DFT (r2SCAN) run on ScHf3N5 (P2_1/m, #11) finished: calculated band gap = 1.29 eV
r²SCAN+U run on Ba7Ru8O32 (P1, #1) finished: ΔEf = -1.55 eV/atom
a learned potential, on a structure that the potential relaxed and DFT didn't run on BaLaGaTaN3 (Cmcm, #63) finished: V_MLIP (MLIP-relaxed geometry, not DFT-relaxed) = 18.35 Å^3/atom, MLIP formation energy (MLIP-relaxed structure, no DFT relaxation) = -1.225 eV/atom, MLIP energy above competing phases (MLIP-relaxed structure, no DFT relaxation) = 13 meV per atom
r²SCAN+rVV10 run on Rb2Pd2S3 (Fmmm, #69) finished: bulk modulus B0 = 31 GPa
DFT (r2SCAN) run on Ni3Ge2 (P-6m2, #187) finished: bulk modulus B0 = 175 GPa
hybrid DFT (HSE06) run on higher manganese silicide Mn4Si7 finished: calculated band gap = 0.61 eV [measured: band gap 0.6 eV (from intrinsic conduction above 500 C, compositions MnSi1.73 to MnSi1.75)]
DFT (r2SCAN) run on Ni3V2O8 (P4332), (110) surface finished: specific surface energy = 1.21 J m⁻²
hybrid DFT (HSE06) run on LuCuO2 (R-3m, #166) finished: total magnetic moment per atom = 0.00 μB/atom
DFT (r2SCAN) run on SrZn2(AsO4)2 (P2_1/c, #14) finished: total magnetic moment per atom = 0.00 μB/atom
DFT (r2SCAN) run on Hf3TaGaC3 (R3m, #160) finished: shear modulus = 137 GPa, Young's modulus (Y) = 332 GPa
r²SCAN+rVV10 run on Pb15GdAsS15 (R-3m, #166) finished: calculated band gap = 0.40 eV
DFT (r2SCAN) run on LaSi2N3Cl2 (R32, #155) finished: V/N = 18.4 Å^3/atom